Q: What does r²SCAN give for cubic Hf3Cu3N [No. 227]?
A: The D_calc is 12.20 g/cc, the energy above the lowest-energy combination of other phases is 12 meV per atom, the E_coh is 5.78 eV atom⁻¹ and the N(E_F) is 0.63 per eV per atom.

Q: What does r2SCAN+rVV10 give for monoclinic KBi5Nb4O18 [No. 8]?
A: The D_calc is 7.63 g/cc, the energy above the lowest-energy combination of other phases is -1 meV per atom and the E_coh is 5.55 eV atom⁻¹.

Task: estimate the r²SCAN result for rhombohedral In7Te10 [No. 155].
Answer: D_calc 5.34 g/cc, energy above the lowest-energy combination of other phases -4 meV per atom and E_coh 2.78 eV atom⁻¹

Q: What does r²SCAN give for monoclinic Hf8C4N3 [No. 12]?
A: The D_calc is 13.05 g/cc, the energy above the lowest-energy combination of other phases is 0 meV per atom, the E_coh is 7.80 eV atom⁻¹ and the N(E_F) is 0.21 per eV per atom.

Q: What does r²SCAN give for rhombohedral Hf2ZnAl3 [No. 166]?
A: The D_calc is 8.30 g/cc, the energy above the lowest-energy combination of other phases is -27 meV per atom, the E_coh is 4.66 eV atom⁻¹ and the N(E_F) is 0.33 per eV per atom.

Task: estimate the OFR2 result for tetragonal Ta3Ge [No. 86].
Answer: D_calc 15.03 g/cc and N(E_F) 0.52 per eV per atom
Measurements on Ta3Ge (Fe3P type, I-4) find a density of 14.83 g/cm³ (X-ray density, X-ray powder diffraction).

Task: estimate the r²SCAN result for monoclinic Cu2ZnSnTe3Se [No. 8].
Answer: D_calc 5.90 g/cc, energy above the lowest-energy combination of other phases 39 meV per atom and E_coh 3.05 eV atom⁻¹

Q: What does r²SCAN give for monoclinic Ni3Pd4 [No. 12]?
A: The D_calc is 10.73 g/cc, the energy above the lowest-energy combination of other phases is 50 meV per atom, the E_coh is 4.30 eV atom⁻¹ and the N(E_F) is 1.01 per eV per atom.

Task: estimate the r²SCAN result for orthorhombic ZrWSi [No. 62].
Answer: D_calc 9.97 g/cc, energy above the lowest-energy combination of other phases -26 meV per atom, E_coh 6.79 eV atom⁻¹ and N(E_F) 0.36 per eV per atom

Task: estimate the r2SCAN+U result for Sr16GeV7O32 [P-1].
Answer: D_calc 5.26 g/cc and energy above the lowest-energy combination of other phases 2 meV per atom

Q: What does r²SCAN give for Zr2PdAl2 [Pbam] (no spin)?
A: The D_calc is 6.17 g/cc, the E_coh is 5.20 eV atom⁻¹ and the N(E_F) is 0.335 per eV per atom.

Q: What does r²SCAN give for orthorhombic CaB2C6 [No. 42]?
A: The D_calc is 2.16 g/cc and the E_coh is 6.88 eV atom⁻¹.